Computed values

| compound | symmetry | case | theory | remark | result |
|---|---|---|---|---|---|
| SH⁺ + SiCl$_3$ + 2e⁻ fragmentation channel of gas-phase SiCl$_3$(SH) under electron impact | - | - | ωB97M-V//ωB97X-D3(BJ) | not checked against measurements | thermochemical threshold energy at 0 K 14.25 eV |
| monoclinic (P21/c) ZrO2 with Ga on 6.25% of the cation sites and compensating vacancies on 1.56% of the O sites | - | clamped to the polar phase's (001) plane at +2% biaxial strain, in its own lowest orientation, one quasi-random Zr30Ga2O63 cell | r2SCAN | not checked against measurements | shortest edge of the pseudocubic cell 5.156 Å; middle edge of the pseudocubic cell 5.163 Å; longest edge of the pseudocubic cell 5.386 Å |
| GeSi3 | P-4m2 | Li on Si's site, an ordered alloy, on the 2g site with 2 Si + 2 Ge neighbours at a mean 2.38 Å | DD-RSH-CAM | a charge may not be stable; a further charge may be stable; this method missed its lab check | lowest stable charge -2 e |
| the reaction Mo((CH3)3CN)2(N(CH3)2)N* → Mo((CH3)3CN)2N* + N(CH3)2* on Mo/N-terminated β-Mo2N(001) | - | - | RPBE//rev-vdW-DF2 | the program warned about an electronic state | activation barrier from the adsorbed reactant 0.57 eV |
| amorphous In-Ga-Zn-O (In:Ga:Zn = 3:2:1) | - | O atom (bonded to 1 In, 1 Ga and 2 Zn at 2.04 to 2.24 Å), non-defective cell, melt-quench realization 2 | r²SCAN with semicore states | such values missed their lab check; a learned potential made the glass | quadrupole coupling C_Q of ¹⁷O -1.13 MHz |
| CuAu-ordered GaAlAs2 | P-4m2 | P on Ga's site, an ordered alloy, in the growth that favours it most, with chemical potentials relative to the elements of -0.24 eV for P and -0.9 eV for Ga | r²SCAN with HSE06 band edges | not checked against measurements | formation energy with Fermi level at valence band top (charge +2) 0.47 eV; formation energy with Fermi level at valence band top (charge +1) 1.13 eV; formation energy with Fermi level at valence band top (charge 0) 2.25 eV; formation energy with Fermi level at valence band top (charge -1) 3.87 eV; formation energy with Fermi level in mid gap 2.06 eV |
| amorphous Si$_3$N$_4$ with 4.3 NH$_2$ and 4.3 NH per 100 Å² of surface | - | reaction N-H* + MoF6 → N-MoF5* + HF, A = 1.16 nm² per cell | r²SCAN+rVV10 | not checked against measurements; its edge-sharing tetrahedra may be unusually reactive; one patch of a glass that a learned potential made; the slab has a lower form | reaction energy (from the separated reactants to the adsorbed products) -0.69 eV; reaction energy (from the separated reactants to the separated products) -0.37 eV; desorption energy of the gaseous product 0.33 eV |
| rutile tin dioxide | - | Sn-site vanadium, +1 charge state, excluding phonon scattering by free carriers, isotropic average | HSE06 (partly with r²SCAN force constants) + T-matrix and Boltzmann transport | the same calculation in r2SCAN missed its lab check on dopants that give free carriers; the defect's scattering is probably a little low; the change in the bonds probably reaches beyond the atoms calculated; rough, as an atom is too loosely held to be harmonic | lattice thermal conductivity at 300 K (1e17 defects/cm³) 47.7 W/(m K); lattice thermal conductivity at 300 K (1e18 defects/cm³) 47.5 W/(m K); lattice thermal conductivity at 300 K (1e19 defects/cm³) 46.0 W/(m K); lattice thermal conductivity at 300 K (1e20 defects/cm³) 36.6 W/(m K); lattice thermal conductivity at 300 K (1e21 defects/cm³) 17.3 W/(m K) |